First-principles data

crystal & symmetry & system & theory & remark & result \\
\hline
Li$_{2}$LaAl & Fm-3m & - & PBE & - & density of states within about 0.4 eV of the Fermi level 0.426 states/eV per atom \\
ThCr2Si2-type LaPd$_{2}$As$_{2}$ & - & copper incorporated on the palladium sublattice (Cu$_\text{Pd}$), 1-in-10 replacement & optB88-vdW & - & density of states within about 0.4 eV of the Fermi level 0.361 states/eV per atom \\
In & Im-3m & Cd substituting for In, 1 in 32 & PBEsol & doubtful & density of states within about 0.4 eV of the Fermi level 0.504 states/eV per atom \\
HfZr$_{3}$CN$_{3}$ & P3m1 & oxygen incorporated on the nitrogen sublattice (O$_\text{N}$) (next to 1 C, 3 Hf, 1 N and 3 Zr), doped with 8.33% oxygen & PBEsol & - & density of states within about 0.4 eV of the Fermi level 0.252 states/eV per atom \\
Hf$_{3}$CN$_{2}$ & P-3m1 & boron incorporated on the carbon sublattice (B$_\text{C}$), 1-in-4 replacement & BLYP & - & density of states within about 0.4 eV of the Fermi level 0.258 states/eV per atom \\
In4Te3 & R-3m & - & PBE & doubtful & density of states within about 0.4 eV of the Fermi level 0.436 states/eV per atom \\
LaRu$_{2}$Al$_{2}$B & P4/mmm & neutral boron vacancy defect (Vac$_\text{B}$), supercell of 24 atoms & PBEsol & - & density of states within about 0.4 eV of the Fermi level 0.549 states/eV per atom \\
Zr$_{4}$CN$_{3}$ & R-3m & hafnium incorporated on the zirconium sublattice (Hf$_\text{Zr}$) (next to 6 N), doped with 6.25% hafnium & PBE & - & density of states within about 0.4 eV of the Fermi level 0.276 states/eV per atom \\
CoNi3Si8 & Pm-3m & neutral Si vacancy, 24-atom cell & PBE & - & density of states within about 0.4 eV of the Fermi level 0.277 states/eV per atom \\
Hf4TiCN4 & Cm & neutral C-on-N antisite (site 3 of 4), 30-atom cell & PBE & - & density of states within about 0.4 eV of the Fermi level 0.276 states/eV per atom \\
NiAs-type CrTe & P6$_{3}$/mmc & (11-20) slab, slab thickness = 8.3 Å & PBE & - & density of states within about 0.4 eV of the Fermi level 0.513 states/eV per atom; spin polarisation near the Fermi level 66.84 %; largest spin moment on one atom 3.462 μB \\
NbW$_{3}$S$_{4}$Te$_{4}$ & R3m & - & r2SCAN+D3(BJ)-ATM & doubtful & density of states within about 0.4 eV of the Fermi level 0.266 states/eV per atom \\
CuBiOTe & P4/nmm & neutral oxygen vacancy defect (Vac$_\text{O}$), supercell of 32 atoms & r²SCAN & - & density of states within about 0.4 eV of the Fermi level 0.103 states/eV per atom \\
CaPd2Ge2 & I4/mmm & - & PBEsol & - & density of states within about 0.4 eV of the Fermi level 0.517 states/eV per atom \\
ordered W$_{0.5}$Mo$_{0.5}$Al$_{5}$ & P312 & neutral aluminum vacancy defect (Vac$_\text{Al}$) (site 3 of 5), supercell of 36 atoms & LDA & - & density of states within about 0.4 eV of the Fermi level 0.287 states/eV per atom \\
VCr$_{5}$Si$_{2}$ & P-4m2 & - & LDA & - & density of states within about 0.4 eV of the Fermi level 0.638 states/eV per atom \\